r2SCAN predicts that Gd₂Fe₂SiC [Immm] has a volume of 18 Å³ per atom.

r2SCAN+D4 predicts that As₂TeSeS [P1] has a volume of 29 Å³ per atom.

r2SCAN gives VReB [Cmcm] a shear modulus of 200 GPa and a Young's modulus of 498 GPa.

r2SCAN gives Sn₄Sb₃ [R3̄m] a volume of 30 Å³ per atom.

PBE predicts that BaNd₂NiO₅ [Immm] (remark: 4f levels left out) has a theoretical least direct gap of 1.02 eV.

PBEsol gives Ti₂Rh₆B [Fm3̄m] a formation energy of -0.7 eV per atom.

PBE gives NiFe2O2F4 [C2/m] a net magnetic moment of 0.0 μB per atom.

r2SCAN predicts that Ta6Ni8Os8Si7 [Fm-3m] (no spin) has a volume of 14 Å³ per atom.

LDA against the same mixture predicts that Y₃Pd₄Si₄ [Immm] (compare: mixture) has an energy in LDA above the mixture of its competing phases of 22 meV per atom.

r2SCAN+U+rVV10 predicts that β-chromium(II) diphosphate has a largest atomic moment of 3.12 μB, a magnetisation of 0.00 T and a lead of parallel spins over the best other order of -7 meV per magnetic atom.

r2SCAN gives Cr₂Ga₃ [P4/m] a largest atomic moment of 3.10 μB, a magnetisation of 0.00 T, a size of the spin polarisation at Fermi level of 0.0 % and a lead of parallel spins over the best other order of -67.4 meV per magnetic atom.

PBE predicts that YZrBO₅ [C2/c] has a formation energy of -3.1 eV per atom.

r2SCAN gives Na₂LiScSb₂ [P4̄m2] a volume of 27 Å³ per atom.

r2SCAN+rVV10 gives CsScF₄ [P4/mbm] a density of 4.04 g/cm³, an energy above competing phases of 3 meV/atom and a cohesive energy of 5.36 eV/atom.

PBE gives BaPr₂PdO₅ [P4/mbm] a formation energy of -2.5 eV per atom.

r2SCAN gives NiTi₃Te₆ [P3̄1c] a formation energy of -0.7 eV per atom.